1. ordered AlSe0.5S0.5 in P3m1, #156: LDA ΔEf -0.8 eV atom⁻¹
2. K2Mg3Ga3 in R3m, #160: PBE+D3 (remark: doubtful: it includes the strain energy of another functional's geometry) ΔEf 0.1 eV atom⁻¹